{"formula": "Sr5Si4", "sg": "C2/m", "case": "(0 1 0) surface, 9.6 Å slab", "xc": "r²SCAN", "work function [eV]": 3.13}
{"formula": "TiRh5Zn2", "sg": "I4/mmm", "case": "neutral Ti-on-Zn antisite, 32-atom cell, from the pure elements", "xc": "PBEsol", "formation energy [eV]": -1.13}
{"formula": "Pt3Au12Ag", "sg": "P4/mmm", "case": "Ga substituting for Au (site 4 of 5), 1 in 24", "xc": "HSE06", "density of states within about 0.4 eV of the Fermi level [states/eV per atom]": 0.224}
{"formula": "HoCu2In", "sg": "Fm-3m", "xc": "PBEsol+SOC", "net magnetic moment [μB/atom]": 0.91}
{"formula": "PtSrPoO6", "sg": "P312", "case": "neutral oxygen vacancy, supercell size: 27 atoms, reference: pure elements", "xc": "PBEsol", "remark": "doubtful: the cell isn't fully relaxed", "formation energy [eV]": 2.15}
{"formula": "TlLaSeTe", "sg": "R3m", "case": "(11-20) surface, 8.9 Å slab", "xc": "r²SCAN", "ionization energy [eV]": 4.65}
{"formula": "VMo3S5Se3", "sg": "P3m1", "case": "neutral sulfur antisite on the molybdenum site (site 1 of 3), 36-atom supercell", "xc": "PBEsol+DMFT", "largest lasting moment of a d shell in the paramagnet [μB]": 0.505, "largest instantaneous moment of a d shell [μB]": 1.837}
{"formula": "HgZn2S2Se", "sg": "P3m1", "case": "Au substituting for Hg, 1 in 4", "xc": "HSE06", "remark": "doubtful", "calculated widest gap near the Fermi level [eV]": 1.295, "net spin moment of the cell [μB]": 0.000, "largest spin moment on one atom [μB]": 0.000}
{"formula": "GaYN2", "sg": "P3m1", "case": "(11-20) surface, 7.0 Å slab", "xc": "HSE06", "electron affinity [eV]": 1.82}
{"formula": "Mg14AgIn", "sg": "P4/mmm", "case": "neutral Mg vacancy (site 3 of 5), 32-atom cell, from the pure elements", "xc": "PBEsol", "formation energy [eV]": 0.74}
{"formula": "CdS (cadmium sulfide)", "sg": "R3m", "case": "sulfur-site bismuth (site 3 of 3), 1/12 substitution", "xc": "HSE06", "calculated widest gap near the Fermi level [eV]": 0.244, "calculated gap between filled and empty levels [eV]": 0.000, "largest spin moment on one atom [μB]": 0.342, "measured": "undoped CdS (wurtzite, P63mc): band gap = 2.5 eV (bulk)"}
{"formula": "SnNiSb", "sg": "R-3m", "xc": "PBEsol", "density of states within about 0.4 eV of the Fermi level [states/eV per atom]": 0.511}
{"formula": "ScSb3Se3Te3", "sg": "Cm", "case": "antimony-site lead (site 2 of 3), 1/9 substitution", "xc": "r2SCAN+rVV10", "remark": "doubtful", "net spin moment of the cell [μB]": 0.388, "largest spin moment on one atom [μB]": 0.042}
{"formula": "IrO2", "sg": "P42/mnm", "case": "Zr substituting for Ir, 1 in 8", "xc": "OFR2", "density of states within about 0.4 eV of the Fermi level [states/eV per atom]": 0.457}
{"formula": "Sn4PtIr", "sg": "P4/mmm", "case": "(1 0 1) surface, 7.4 Å slab", "xc": "BLYP", "density of states within about 0.2 eV of the Fermi level [states/eV per atom]": 0.417}
{"formula": "AuIr2Y3Mg3", "sg": "P-62m", "case": "(10-10) surface, 12.7 Å slab", "xc": "v2-sregTM", "work function [eV]": 3.03}
{"formula": "Mg2SnSiN4", "sg": "I-42m", "xc": "r²SCAN", "lattice constant a [Å]": 4.511, "lattice constant c [Å]": 9.483}
{"formula": "AlPS4", "sg": "C2/m", "case": "sheet, 3 layers", "xc": "PET-OMat-S+D3(BJ) (machine-learned potential)", "cleavage energy [J/m2]": 0.33}
{"formula": "InNb6S8", "sg": "P3", "case": "sulfur-site selenium (site 4 of 4), 6.25% Se doping", "xc": "r²SCAN", "density of states within about 0.4 eV of the Fermi level [states/eV per atom]": 0.291}
{"formula": "Al6P2As3Sb", "sg": "P3m1", "case": "Ge substituting for As (site 3 of 3), 1 in 9", "xc": "r²SCAN", "lattice constant a [Å]": 4.000, "lattice constant c [Å]": 19.99, "mean distance from the doped site to its 4 nearest neighbours [Å]": 2.436, "change in volume per atom [%]": -0.002}
{"formula": "CdAuKSe2", "sg": "P-1", "case": "potassium-site barium, 1/6 substitution", "xc": "r²SCAN", "remark": "doubtful: it includes the strain energy of another functional's geometry", "substitution energy [eV]": -0.46}
{"formula": "Al2GaSc2N5", "sg": "R3m", "xc": "HSE06", "calculated widest gap near the Fermi level [eV]": 2.250, "calculated gap between filled and empty levels [eV]": 2.250}
{"formula": "ZrPd2Sb", "sg": "P63/mmc", "case": "Ge substituting for Sb, 1 in 8", "xc": "HSE06", "density of states within about 0.4 eV of the Fermi level [states/eV per atom]": 0.415}
{"formula": "Co2BaSi2", "sg": "I4/mmm", "xc": "PBEsol", "volume [Å³/atom]": 17.9}